DFT results

compound	space group	method	V/N [Å³/atom]
As1 Au1 Cu1 K4 P1	#8	DFT-HSE06	28.3